{"compound": "Hf atom at the Cu/Ta2N coincidence interface with Cu(111) parallel to Ta-terminated trigonal Ta2N(0001)", "system": "areal solute density 1/0.72 nm⁻², commensurate 13:9 surface cells, θ = 13.9°, ε(Ta2N) = -1.2%, -1.2%", "method": "r²SCAN", "remark": "not checked against measurements; an idealized interface, with no sites tried inside the Ta2N; the conductor would break within itself first", "free-surface segregation energy from a substitutional site in bulk Cu (negative if bound) (solute on the Cu fracture surface) [eV]": -0.23}